rev-vdW-DF2 on r2SCAN+rVV10 geometries run on one Nb atom on free-standing monolayer 1H-WSe2 with one Se vacancy in the upper face (remark: the same calculation in r2SCAN+rVV10 missed its lab check) finished: binding energy at the most stable site, relative to the free atom (positive = bound) = 5.71 eV, most favorable site energy, adatom on the perfect sheet as reference = -3.73 eV
PBEsol on rescaled r2SCAN geometries run on Cu (copper) (Fm-3m, #225), C_i–S_Cu defect pair, supercell with 108 lattice sites (remark: not checked against measurements) finished: binding energy (most stable structure identified, positive for attraction and negative for repulsion) = 0.065 eV
rev-vdW-DF2 on r2SCAN+rVV10 geometries run on single Ti adatom on free-standing monolayer h-BN with an H-terminated six-atom ring vacancy (6 rim atoms, one H each) (remark: the same calculation in r2SCAN+rVV10 missed its lab check) finished: binding energy at the most stable site, relative to the free atom (positive = bound) = 0.94 eV, most favorable site energy, adatom on the perfect sheet as reference = -0.03 eV
RPBE on r2SCAN+rVV10 geometries run on free-standing monolayer 1H-MoS2 with a 21.8°, Mo-Mo-bonded 5-7 tilt boundary and one adsorbed Ru atom (remark: the same calculation in r2SCAN+rVV10 missed its lab check) finished: binding energy at the most stable site, relative to the free atom (positive = bound) = 4.76 eV, energy of the transition state for crossing the sheet, with the free atom as zero = -3.59 eV, most favorable site energy, adatom on the perfect sheet as reference = -2.50 eV, transition-state energy for passing through the sheet, relative to an adatom on the pristine sheet = -1.33 eV
PBEsol on rescaled r2SCAN geometries run on Al (aluminum) (Fm-3m, #225), Cu_Al-H_i pair, 108-site supercell, pair separation 3.27 Å, 2 common host neighbors, H coordinated by 4 Al (remark: not checked against measurements; takes r2SCAN's k-mesh correction, which is too large for this functional) finished: E_bind (> 0 attractive, < 0 repulsive) = 0.013 eV
HSE06+rVV10 on r2SCAN+rVV10 geometries run on single Sb adatom on a free-standing pristine 1H-WS2 monolayer (remark: the same calculation in r2SCAN+rVV10 missed its lab check) finished: binding energy at the most stable site, relative to the free atom (positive = bound) = 0.28 eV, energy of the transition state for crossing the sheet, with the free atom as zero = 7.30 eV
rev-vdW-DF2 on r2SCAN+rVV10 geometries run on Cu adatom on a free-standing 1T-PtSe2 monolayer with a nearest-neighbour Se divacancy across the layer, one vacancy in the top and one in the bottom face (remark: the same calculation in r2SCAN+rVV10 missed its lab check) finished: binding energy at the most stable site, relative to the free atom (positive = bound) = 3.48 eV, most favorable site energy, adatom on the perfect sheet as reference = -1.75 eV
r2SCAN+rVV10 run on Hf (single atom) / free-standing pristine hexagonal SiO2 bilayer (remark: this method missed its lab check; a lower state that displaces an atom of the sheet isn't counted) finished: binding energy at the most stable site, relative to the free atom (positive = bound) = 1.92 eV, formation energy at the most stable site, referenced to bulk Hf = 4.77 eV
HSE06+rVV10 on r2SCAN+rVV10 geometries run on one Mg atom on an ideal, vacancy-free GaSe ML membrane (freestanding) (remark: the same calculation in r2SCAN+rVV10 missed its lab check) finished: binding energy at the most stable site, relative to the free atom (positive = bound) = 0.41 eV, energy of the transition state for crossing the sheet, with the free atom as zero = 1.51 eV
r2SCAN+rVV10 run on single Pb adatom on a free-standing pristine 1H-MoS2 monolayer (remark: this method missed its lab check) finished: binding energy at the most stable site, relative to the free atom (positive = bound) = 1.11 eV, energy of the transition state for crossing the sheet, with the free atom as zero = 6.00 eV, formation energy at the most stable site, referenced to bulk Pb = 1.99 eV, transition-state energy of through-layer migration, bulk lead as reference = 9.10 eV
rev-vdW-DF2 on r2SCAN+rVV10 geometries run on single Ga adatom on a free-standing pristine 1H-MoS2 monolayer (remark: the same calculation in r2SCAN+rVV10 missed its lab check) finished: binding energy at the most stable site, relative to the free atom (positive = bound) = 1.31 eV, energy of the transition state for crossing the sheet, with the free atom as zero = 3.93 eV
r2SCAN+rVV10 run on Nb adatom on free-standing monovacancy graphene (one C atom missing) (remark: this method missed its lab check) finished: binding energy at the most stable site, relative to the free atom (positive = bound) = 7.97 eV, energy of the transition state for crossing the sheet, with the free atom as zero = -3.86 eV, formation energy at the most stable site, referenced to bulk Nb = -1.20 eV, transition-state energy of through-layer migration, bulk niobium as reference = 2.90 eV, most favorable site energy, adatom on the perfect sheet as reference = -6.72 eV, transition-state energy for passing through the sheet, relative to an adatom on the pristine sheet = -2.62 eV